DFT (PBE) predicts that Cu₂SiP₂Cl₂ (Fmm2, No. 42) has a volumetric mass density of 2.878 g/cm^3, an average nearest-neighbor distance of 2.158 Å, a cell parameter a of 5.644 Å, a lattice parameter b of 8.672 Å, a c of 13.58 Å and an average of the 4 shortest interatomic distances from the Si site of 2.182 Å. r2SCAN+rVV10 gives GaSc3O6 (R3) (-1% biaxial strain in the (0001) plane) an electron effective mass m* of 1.81 m₀. DFT (PBE) gives CoNiSi₄ (R-3m, No. 166) a density of states N(E) averaged over approximately EF ± 0.2 eV of 0.178 states/eV per atom. hybrid DFT (HSE06) gives CsKTeCl₆ (F-43m, No. 216) ((111) plane strained biaxially by +4.5%, remaining dimensions unchanged) a calculated band-gap energy of 3.62 eV.